First-principles data

1. cubic AlNbO4 (space group Fd-3m, no. 227): GGA-PBEsol hole effective mass (harmonic mean over directions) 1.704 m_0